Calculated properties

Compound, Case, Theory, Remark, (+6/+4) charge transition level above the VBM of amorphous In2O3 [eV], (+4/0) charge transition level above the VBM of amorphous In2O3 [eV]
oxygen-vacancy–sulfur complex near the interface of an amorphous HfO2 film on amorphous In2O3, "0.0 Å deep in a-HfO2, measured from interface 1", HSE06, one site in one model; the glass itself may hold the carrier; the defect moves or rebonds away from this site; includes a wider rearrangement of the stack; an unsure charge correction; its depth differs with its charge; this method missed its lab check, 1.71, 1.90